Task: estimate the BLYP result for the (110) surface of WFe2Al (space group P4/mmm) (16.1 Å film).
Answer: calculated band gap 0.0 eV